Crystal; Symmetry; Case; Functional; Remark; Energy of substitution [eV]
Sc3P; Pnma, orthorhombic; substitutional Mg on the Sc site (MgSc) (3-fold site), substituted fraction x = 1/24; PET-OMAD-S (machine-learned potential); -; 0.71
GeAs2Te4; R-3m, rhombohedral; substitutional Rh on the Te site (RhTe) (3-fold site), substituted fraction x = 1/16; SOGGA; doubtful: it includes the strain energy of another functional's geometry; -0.04
Li5HF4; R-3m, rhombohedral; substitutional Zn on the Li site (ZnLi) (site 2 of 3), substituted fraction x = 1/20; GGA-PBEsol; -; 3.66
monoclinic GaAlBN3; P21; substitutional Zn impurity at the B site, 1 of 6 replaced; GGA-PBEsol; -; 4.33
pyrochlore-type In2Si2O7; -; substitutional Zn on the In site (ZnIn), substituted fraction x = 1/8; MACE-MPA-0 (machine-learned potential); -; 0.66
La2Rh3PtP4; C222; Fe substituting for Rh (4-fold site), 1 in 9; r²SCAN; doubtful: it includes the strain energy of another functional's geometry; 0.59
Ti2RuAu; P4/mmm, tetragonal; substitutional Hf on the Ti site (HfTi), substituted fraction x = 1/16; HSE; doubtful: the cells may differ in a second way, such as a distortion that only some of them made, so their differences needn't come from the stated change; -0.25
chalcopyrite CdGeAs2; -; substitutional W on the Ge site (WGe), substituted fraction x = 1/8; MACE-MPA-0 (machine-learned potential); -; 1.77
ordered Hf0.5Zr0.5Cr2; F-43m, cubic; substitutional vanadium on the Cr site, substituted fraction x = 1/16; LDA; -; 0.06
Ti4AuGa3; P4/mmm; Sn substituting for Ga (site 2 of 2), 1 in 12; r²SCAN; -; 0.70
TiSi2; P3212, trigonal; substitutional As on the Ti site (AsTi), substituted fraction x = 1/9; LDA; doubtful: it includes the strain energy of another functional's geometry; 3.90
D022 TaPd3; -; substitutional Ag on the Ta site (AgTa), substituted fraction x = 1/9; GGA-PBEsol; -; 1.77